Computed values

According to r2SCANh, Cu2ZnSnS4 (I-4) has a calculated widest gap near the Fermi level of 1.150 eV and a calculated gap between filled and empty levels of 1.150 eV.
At the HSE06 level, F at the O position (FO) (site 4 of 5) in BaSrTa<sub>2</sub>O<sub>7</sub> (Immm) (1 in 28) shows a calculated widest gap near the Fermi level of 3.479 eV and a calculated gap between filled and empty levels of 0.000 eV.
According to PBEsol0, P at the O position (PO) (1-fold site) in RbInW<sub>2</sub>O<sub>8</sub> (P-3m1) (12.5% P) has a calculated widest gap near the Fermi level of 2.620 eV, a calculated gap between filled and empty levels of 0.000 eV, a net spin moment of the cell of 1 μB and a largest spin moment on one atom of 0.453 μB.
According to PBEsol, a neutral Cd vacancy (site 4 of 5) in Cd5Zn3S8 (P3m1) (48-atom cell) has a calculated widest gap near the Fermi level of 1.010 eV and a calculated gap between filled and empty levels of 0.000 eV.